{"compound": "bulk NiCl2", "space_group": "R-3m", "system": "etch reaction NiCl2(s) + HBr(g) → NiClBr(g) + HCl(g)", "method": "RPBE//r²SCAN+rVV10", "remark": "only r2SCAN+rVV10 has a lab check's verdict", "overall reaction energy per atom removed [eV]": 0.72}
{"compound": "fluorinated α-Al2O3(0001) with 10.2 F/nm²", "system": "reaction Al* + 3 F* + 2 SiCl4(g) → Al vacancy + AlFCl2(g) + 2 SiFCl3(g) at a top Al atom (originally bonded to 3 F and 3 O), rebuilt surface structure, A_cell = 1.37 nm²", "method": "RPBE//r²SCAN+rVV10", "remark": "r2SCAN+rVV10 missed its lab check on which materials etch; the starting site has a lower form; the surface has many rebuilt forms, and lower ones may exist", "overall reaction energy per atom removed [eV]": 2.32}
{"compound": "periodic bulk crystal of MgF2", "space_group": "P42/mnm", "system": "etch reaction MgF2(s) + pyridine(g) → MgF2(py)(g) (py = pyridine)", "method": "HSE06-D3(BJ)//r²SCAN+rVV10", "remark": "only r2SCAN+rVV10 has a lab check's verdict", "overall reaction energy per atom removed [eV]": 2.77}
{"compound": "HfF4 surface with (100) orientation", "system": "reaction Hf* + 4 F* + 4 Hhfac(g) → Hf vacancy + Hf(hfac)4(g) + 4 HF(g) at a top Hf atom (originally bonded to 6 F), A = 1.52 nm² per surface cell", "method": "HSE06-D3(BJ)//r²SCAN+rVV10", "remark": "r2SCAN+rVV10 missed its lab check on which materials etch", "overall reaction energy per atom removed [eV]": 2.70}